DFT results

a-In–Ga–Zn–O with cation ratio In:Ga:Zn = 4:2:3, In atom (bonded to 6 O at 2.13 to 2.28 Å), pristine structure from quench run 1; HSE06 on r²SCAN geometries (remark: such values missed their lab check, which had only other elements; a learned potential made the glass); quadrupole coupling constant C_Q of ¹¹⁵In -128 MHz
4H-SiC (space group P63mc), interstitial N, with the pure elements as reservoirs; r²SCAN with HSE06 band edges (remark: a lower state may be missing; not checked against measurements); formation energy with the Fermi level at midgap 3.95 eV; energetically most favorable charge state, Fermi level halfway between VBM and CBM 0.00 e